Formula & Symmetry & System & Method & Result \\
\hline
tetragonal Mn$_4$NiAl$_5$ & P4/mmm & -1% biaxial strain in the (100) plane & PBEsol+DMFT & maximum PM-phase persistent d-shell moment 2.461 μ_B; largest instantaneous d-shell moment m$_{inst}$ 2.899 μ_B \\
cubic Nb$_3$Se & Pm$\bar{3}$n & - & PBEsol+DMFT & maximum PM-phase persistent d-shell moment 0.075 μ_B; largest instantaneous d-shell moment m$_{inst}$ 1.722 μ_B; quasiparticle mass enhancement 1.088 \\
rhombohedral Rh$_4$Pt & R$\bar{3}$m & on the lattice of Rh4Ni & PBEsol+DMFT & maximum PM-phase persistent d-shell moment 0.115 μ_B; largest instantaneous d-shell moment m$_{inst}$ 1.301 μ_B; quasiparticle mass enhancement 1.164 \\
cubic TiCo$_5$ & F$\bar{4}$3m & - & PBEsol+DMFT & maximum PM-phase persistent d-shell moment 1.379 μ_B; largest instantaneous d-shell moment m$_{inst}$ 1.779 μ_B; quasiparticle mass enhancement 2.746 \\
tetragonal LaRhNiSnSb & P4/nmm & - & PBEsol+DMFT & maximum PM-phase persistent d-shell moment 0.152 μ_B; largest instantaneous d-shell moment m$_{inst}$ 1.177 μ_B; quasiparticle mass enhancement 1.157 \\
Fe3GaCd2 & P4/mmm & - & PBEsol+DMFT & maximum PM-phase persistent d-shell moment 2.318 μ_B; largest instantaneous d-shell moment m$_{inst}$ 2.559 μ_B \\
rhombohedral Ta$_4$Co$_7$Ag & R$\bar{3}$m & -1% uniaxial strain along [1-100] & PBEsol+DMFT & maximum PM-phase persistent d-shell moment 0.335 μ_B; largest instantaneous d-shell moment m$_{inst}$ 1.508 μ_B; quasiparticle mass enhancement 1.416 \\
monoclinic Fe$_2$Pt & C2/m & - & PBEsol+DMFT & maximum PM-phase persistent d-shell moment 2.495 μ_B; largest instantaneous d-shell moment m$_{inst}$ 2.751 μ_B \\
hexagonal FeCoSi & P6$_3$/mmc & - & PBEsol+DMFT & maximum PM-phase persistent d-shell moment 1.384 μ_B; largest instantaneous d-shell moment m$_{inst}$ 2.086 μ_B; quasiparticle mass enhancement 2.783 \\
trigonal Tl$_2$LiMnH$_6$ & P$\bar{3}$m1 & at 6 GPa & PBEsol+DMFT & maximum PM-phase persistent d-shell moment 1.912 μ_B; largest instantaneous d-shell moment m$_{inst}$ 2.370 μ_B; quasiparticle mass enhancement 4.593 \\
tetragonal FeCo$_5$Ga$_4$ & P4/mmm & +1.6% biaxial strain in the (100) plane & PBEsol+DMFT & maximum PM-phase persistent d-shell moment 2.513 μ_B; largest instantaneous d-shell moment m$_{inst}$ 2.739 μ_B \\
CoSeCl & C2/m & - & PBEsol+DMFT & maximum PM-phase persistent d-shell moment 0.041 μ_B; largest instantaneous d-shell moment m$_{inst}$ 1.329 μ_B \\